First-principles data

| formula | symmetry | system | method | result |
|---|---|---|---|---|
| La₇Ni₁₆ | No. 121 | point defect Cᵢ | r2SCAN | binding energy of one added C atom 0.41 eV; volume that one added C atom takes up 13.8 Å³; change of the cell's net moment with one C atom added 0.00 μB |
| CsIn₈Ir₃Ni₆Sb₂ | No. 166 | - | r2SCAN+rVV10 | computed band gap 0.00 eV |
| F₅Li₂Sb | No. 8 | - | r2SCAN | energy of formation -2.81 eV per atom |
| (202̄1)-oriented CSi₃Sr₂Th₃ surface | No. 193 | - | r2SCAN | surface energy 0.95 J/m² |
| SrB5C2N2H3 | Cmc21 | - | r2SCAN, without spin-orbit coupling, over all directions | mean electron mass 0.56 electron masses |
| Co₈NiTa₃ | No. 123 | - | r2SCAN | volume 11.8 Å³ per atom |
| InLiMg₃O₅ | No. 63 | - | r2SCAN+rVV10 | computed band gap 3.45 eV |
| Rb₇S₁₈Sc₁₅ | No. 148 | - | r2SCAN+rVV10 | volume 29.1 Å³ per atom |
| Ge₅O₈ | No. 14 | - | a learned potential, on slabs that it relaxed and DFT didn't | mean surface energy of the equilibrium shape, from slabs that a learned potential relaxed and DFT didn't 0.39 J/m²; share of the equilibrium shape on its main form of face, from slabs that a learned potential relaxed and DFT didn't 73 %; flatness of the equilibrium shape, from slabs that a learned potential relaxed and DFT didn't 4.67; elongation of the equilibrium shape, from slabs that a learned potential relaxed and DFT didn't 1.28; sphericity of the equilibrium shape, from slabs that a learned potential relaxed and DFT didn't 0.60 |
| TlGeAsO6 | P321 | (11-21) surface | band alignment in G0W0 (on r2SCAN's bands) | ionisation energy by G0W0 9.09 eV; electron affinity by G0W0 at the most stable face 6.44 eV |
| MoO₃ | No. 189 | - | r2SCAN | net moment 0.00 μB per atom |
| (110)-oriented CuInS₄Ti surface | No. 91 | slab: large | the study of adsorption in HSE06 (starting from r2SCAN+rVV10's structures) | adsorption energy of CO by HSE06 -0.45 eV |
| GaLiN₂Sr | No. 14 | - | GLLB-SC | computed excess of the least direct gap over the band gap in GLLB-SC 0.00 eV |
| Ge₂₀OsTe₂ | No. 164 | - | r2SCAN+rVV10 | volume 23.1 Å³ per atom |
| Ba₂CdO₅Sn | No. 46 | - | r2SCAN | shear modulus 46 GPa; Young's modulus 118 GPa |
| BaGaOSb | No. 186 | - | HSE06 | computed band gap 1.66 eV |